First-principles data

When La2Y2ScAl3O12 (space group P-4, tetragonal) is calculated with GGA-PBE (remark: doubtful: it includes the strain energy of another functional's geometry), the alloy formation enthalpy from the I-42m parent compounds LaYAl2O6 and LaYSc2O6 is 6.935 meV/atom. When LaYScAlO6 (space group I-4, tetragonal) is calculated with PBE+rVV10L (remark: doubtful: it includes the strain energy of another functional's geometry), the alloy formation enthalpy from the I-42m parent compounds LaYAl2O6 and LaYSc2O6 is -2.135 meV/atom.